First-principles data

r2SCAN+rVV10 predicts that ZnMoF6 in C2/m has a net moment of 0.25 μB per atom.